We ran r2SCAN on MgCu2-type CeOs2 and found that its Re(ε) at 633 nm is -3.9 and its Im(ε) at 633 nm is 24. When Ba5Al5Pb in P-6m2, No. 187 is calculated with r2SCAN, the mean net atomic charge of Ba from Bader analysis is 1.07 e, the mean net atomic charge of Al from Bader analysis is -0.66 e and the mean net atomic charge of Pb from Bader analysis is -2.07 e. We ran r²SCAN+U on Ba2NbVO6 in I4/mmm, No. 139 and found that its Vzz(Ba) is 1.11 ×10²¹ V/m², its ηQ(Ba) is 0.00, its absolute value of eQV_zz/h at the barium nucleus is 6.34 MHz, its highest ν_NQR(Ba) is 3.17 MHz, its Vzz(Nb) is -3.45 ×10²¹ V/m² and its ηQ(Nb) is 0.00. When CoRh3 in P-6m2 is calculated with r2SCAN, the unscreened Drude ħω_p is 5.88 eV, the unscreened plasma energy (minimum over polarisation directions) is 3.50 eV, the lowest plasmon energy is 9.15 eV, the localised surface plasmon Q factor (−ε1/ε2) for 633 nm light is 0.64, the absorptance averaged over the solar spectrum in the opaque limit is 24 % and the T_vis of a 10 nm film is 11 %. We ran r2SCAN on Ru2Rh in C2/m, No. 12 (remark: metallic, and in good metals electrons carry most of the heat) and found that its K/μ is 1.93, its vl is 6.59 km s⁻¹, its shear-wave speed cs is 3.65 km s⁻¹, its mean sound velocity vm is 4.07 km s⁻¹, its characteristic Debye temperature Θ is 508 K and its minimum lattice thermal conductivity is 1.4 W/(m K). We ran r²SCAN+rVV10 on Ca2PbUS6 in R3, No. 146 and found that its dNN(U–S) is 2.55 Å, its dNN(Ca–S) is 2.77 Å and its dNN(Pb–S) is 2.82 Å. We ran r²SCAN+U shifted to the HSE06 gap on Cs2AgCeCl6 in Fm-3m, No. 225 and found that its long-wavelength index of refraction is 1.65, its clamped-ion dielectric permittivity ε(∞) is 2.71, its n(589 nm) is 1.66, its Abbe no. is 55, its direct absorption onset at α = 1 μm⁻¹ is 5.91 eV and its calculated absorption onset relative to the band gap is 1.17 eV. We ran r2SCAN on V6CoSn in Pm-3, No. 200 and found that its avg. Bader vol. (V) is 12.1 Å³, its avg. Bader vol. (Co) is 16.5 Å³ and its avg. Bader vol. (Sn) is 21.1 Å³. When YNb3(PO4)6 in R3, No. 146 is calculated with r2SCAN, the dNN(P–O) is 1.49 Å, the dNN(Nb–O) is 1.94 Å and the dNN(Y–O) is 2.20 Å. We ran r2SCAN on Sr7Al13 in P-3m1, No. 164 and found that its volume is 24.7 Å³ per atom. We ran r²SCAN+rVV10 on C11H15ClN2O3S in P-1, No. 2 and found that its mean net atomic charge of C from Bader analysis is 0.16 e, its mean net atomic charge of H from Bader analysis is 0.15 e, its mean net atomic charge of O from Bader analysis is -1.35 e, its mean net atomic charge of N from Bader analysis is -1.42 e, its mean net atomic charge of S from Bader analysis is 3.22 e and its mean net atomic charge of Cl from Bader analysis is -0.32 e. When the 151Eu Mössbauer effect in EuLu2Te4 in P2/m, No. 10 is calculated with r²SCAN+rVV10, the isomeric shift of Eu referred to EuF3 is -11.8 mm/s, the signed quadrupole coupling constant (QCC) of Eu is -5.93 mm/s, the Vzz(Eu) is -4.72 ×10²¹ V/m² and the ηQ(Eu) is 0.38. We ran r2SCAN on Gd3WB7 in Cmcm and found that its per-atom electron population of the occupied Gd(5d) states is 2.1, its occupied Gd 5d band center relative to the Fermi level is -3.09 eV, its per-atom electron population of the occupied Gd(4f) states is 7.0, its occupied Gd 4f band center relative to the Fermi level is -4.30 eV, its per-atom electron population of the occupied W(5d) states is 4.6 and its occupied W 5d band center relative to the Fermi level is -3.44 eV. We ran r²SCAN+rVV10 on Cs3GeCl6 in P21/c and found that its centroid of the occupied Cl 3p PDOS (E_VBM = 0) is -2.91 eV. When ScFeSi in I4/mmm, No. 139 is calculated with r2SCAN, the Vzz(Sc) is -1.03 ×10²¹ V/m², the ηQ(Sc) is 0.00, the absolute value of eQV_zz/h at the scandium nucleus is 5.50 MHz, the highest ν_NQR(Sc) is 1.18 MHz, the Vzz(Fe) is 0.19 ×10²¹ V/m² and the ηQ(Fe) is 0.77. We ran r²SCAN+rVV10 on C11H13N5NiOS4 in P2_1, No. 4 and found that its electron effective mass along the b axis is 2.8 m_0, its electron effective mass in a direction tilted 2 degrees from the a axis is 5.5 m_0 and its electron mass 2° off the ab-plane normal is 17 m_0. When AgAu2 in P-3m1, No. 164 is calculated with r2SCAN, the lightness (L*) is 90, the a* is 2, the b* value is 19 and the chroma C* is 19. We ran r2SCAN on ThCu4Si3 in P4/mmm, No. 123 and found that its reflectance trough wavelength is 740 nm and its R at the reflectance dip is 44 %. We ran r2SCAN on Sr2Pd6P3 in P-62m, No. 189 and found that its ε2 at 0.5 eV excluding the intraband (Drude) term is 43, its ε2 at 0.75 eV excluding the intraband (Drude) term is 34, its ε2 at 1 eV excluding the intraband (Drude) term is 25, its ε2 at 1.25 eV excluding the intraband (Drude) term is 26, its ε2 at 1.5 eV excluding the intraband (Drude) term is 21 and its ε2 at 2 eV excluding the intraband (Drude) term is 17. When B2S2O9 in C2, No. 5 is calculated with r²SCAN+rVV10, the absolute value of eQV_zz/h at the sulfur nucleus is 9.54 MHz and the highest ν_NQR(S) is 4.80 MHz. We ran r2SCAN on HfPtCuAl in F-43m, No. 216 and found that its shear modulus μ is 34.7 GPa, its E is 97.8 GPa, its Poisson's ratio (μ) is 0.41, its density ρ is 12.3 g/cm3, its bulk modulus (K) is 176 GPa and its elastic anisotropy (universal index) is 1.4. When Nb10Sn3Ge3 in Fmm2, No. 42 is calculated with r2SCAN, the C_abs/V of a small sphere in water (400–700 nm) is 13 μm²/μm³ and the C_abs/V of a small sphere in water (700–1350 nm) is 4.5 μm²/μm³. When Sr3LaCr2Mo2O12 in Pm is calculated with r²SCAN+U, the energy above the ground-state hull is 15 meV per atom and the density ρ is 6.07 g/cm3. We ran HSE06 on Sc3InS6 in R3, No. 146 and found that its calculated minimum direct band gap is 2.83 eV and its calculated fundamental gap including spin–orbit effects is 2.38 eV.